DFT results

formula, symmetry, theory, small-sphere absorption in water over the 400–700 nm range [μm²/μm³], small-sphere absorption in water over the 700–1350 nm range [μm²/μm³]
tetragonal Zr₅Al, "P4/mmm, tetragonal", r²SCAN, 15, 4.7
cubic YPdAuSn, "F4̄3m, cubic", r²SCAN, 27, 3.7
tetragonal Sc₅PdAl₄, "P4/mmm, tetragonal", r²SCAN, 16, 4.2
orthorhombic La₃Ir₂Sn₇, "Cmmm, orthorhombic", r²SCAN, 14, 5.6